DFT results

Formula  System  Method  Remark  Bader charge of the reacting Cu atom at the transition state [e]  Bader charge of the reacting C atom at the transition state [e]  Bader charge of the reacting H atom at the transition state [e]
bare Cu(111) surface  reaction Ru(EtCp)2 → C14H17Ru* + H* (by C-H scission; Ru(EtCp)2 = bis(ethylcyclopentadienyl)ruthenium) at a full inhibitor layer of ethanol (bound by EtOH → C2H5O* + ½ H2; 4.7 per nm²), less one molecule per cell,, 1.48 nm² supercell  r2SCAN+rVV10  an unconfirmed saddle; the inhibitors move aside, over an unknown barrier  0.20  -0.28  -0.07